magnesium oxide MgO by r²SCAN -> energy relative to wurtzite -114.1 meV/atom
zinc-blende CdS (space group F-43m, No. 216) by SevenNet-l3i5+D3(BJ) (machine-learned potential) -> energy relative to wurtzite -4.95 meV/atom
CdTe (space group P3m1) by RPBE+D3 (remark: doubtful: it includes the strain energy of another functional's geometry) -> energy relative to wurtzite 273.2 meV/atom
zinc-blende InN by AM05 -> energy relative to wurtzite 10.32 meV/atom
gallium antimonide GaSb by r²SCAN (remark: doubtful: it includes the strain energy of another functional's geometry) -> energy relative to wurtzite -12.36 meV/atom
MgTe (space group F-43m) by PBE (remark: doubtful: it includes the strain energy of another functional's geometry) -> energy relative to wurtzite 0.94 meV/atom
WN (space group F-43m) by PET-OMat-S (machine-learned potential) -> energy relative to wurtzite 273.3 meV/atom
β-GaN by r²SCAN -> energy relative to wurtzite 7.12 meV/atom
wurtzite CdSe, input geometry: Cmc2_1, No. 36 by SCAN -> energy relative to wurtzite 0.00 meV/atom
rock-salt ZnO (space group Fm-3m) by LDA (remark: doubtful: it includes the strain energy of another functional's geometry) -> energy relative to wurtzite 108.0 meV/atom
hexagonal BN, P63/mmc starting geometry by GFN1-xTB (tight binding) -> energy relative to wurtzite 92.27 meV/atom
zinc-blende SiC by LDA -> energy relative to wurtzite -3.93 meV/atom
aluminum antimonide AlSb (space group Pa-3, No. 205) by PBEsol -> energy relative to wurtzite 81.93 meV/atom
aluminum nitride AlN (space group Fm-3m, No. 225) by SCAN -> energy relative to wurtzite 162.1 meV/atom
wurtzite InSb, input geometry: Cmc2_1, No. 36 by B3LYP (remark: doubtful: it includes the strain energy of another functional's geometry) -> energy relative to wurtzite -0.20 meV/atom
zinc-blende ZnS (space group F-43m) by PBE -> energy relative to wurtzite -2.95 meV/atom